DFT results

formula & symmetry & theory & ΔE$_{f}$ [eV per atom] \\
\hline
monoclinic Hf$_{2}$NbO$_{6}$ & P2$_{1}$/c & r2SCAN & -3.41 \\
monoclinic Fe$_{3}$AlF$_{12}$ & C2 & r2SCAN+U & -2.92 \\
trigonal Cr$_{4}$Zr$_{3}$Se$_{12}$ & P-3m1 & r2SCAN+rVV10 & -1.13 \\
tetragonal LiCo$_{4}$CuSi$_{2}$ & P4/mmm & r2SCAN & -0.22 \\
orthorhombic Cu$_{2}$MgO$_{3}$ & Pmmn & r2SCAN & -1.47 \\
monoclinic NiScSe & P2/m & r2SCAN+rVV10 & -1.20 \\
triclinic BiTi$_{2}$O$_{5}$ & P-1 & r2SCAN+U+rVV10 & -2.73 \\
uzonite (As$_{4}$S$_{5}$) & - & r2SCAN+rVV10 & -0.16 \\
CuHfO3 & P21 & r2SCAN & -2.53 \\
cubic Ti$_{3}$Cu$_{2}$Al & Fd-3m & r2SCAN & -0.23 \\
orthorhombic NaLi$_{5}$S$_{3}$ & Imm2 & r2SCAN+rVV10 & -1.44 \\
monoclinic NiCoScF$_{7}$ & P2$_{1}$/c & r2SCAN+U & -3.10 \\
rhombohedral AuCr$_{2}$SbO$_{4}$ & R-3m & r2SCAN+U+rVV10 & -1.59 \\
orthorhombic MnPd$_{2}$Zn$_{3}$ & Pmmm & r2SCAN & -0.41 \\
trigonal Ti$_{2}$C & P-3m1 & optB86b-vdW & -0.66 \\
triclinic MgPdV$_{2}$O$_{6}$ & P-1 & r2SCAN+U & -2.12 \\